DFT results

According to PBEsol, a single Au adatom on Rh(111) (unreacted with the surface) (remark: the same calculation in r2SCAN+rVV10 missed its lab check) has an atomic binding energy to the surface, referenced to the atom in vacuum (positive if bound) of 3.37 eV. At the PBEsol level, an individual Mn adatom on a bare (100)-oriented cubic TaN substrate with structural distortion (adsorbed without reacting with the surface) (remark: the same calculation in r2SCAN+rVV10 missed its lab check; rests on an intact structure that is metastable against reacting with the surface; a soft, vacancy-free slab, unlike the real crystal) shows an atomic binding energy to the surface, referenced to the atom in vacuum (positive if bound) of 2.53 eV. According to PBEsol, an isolated Sb adatom on Ta(110) (adsorbed without reacting with the surface) (remark: the same calculation in r2SCAN+rVV10 missed its lab check) has an atomic binding energy to the surface, referenced to the atom in vacuum (positive if bound) of 4.81 eV. At the RPBE level, a single Ir adatom on clean ZrN(100) (adsorbed without reacting with the surface) (remark: the same calculation in r2SCAN+rVV10 missed its lab check) shows an atomic binding energy to the surface, referenced to the atom in vacuum (positive if bound) of 4.83 eV.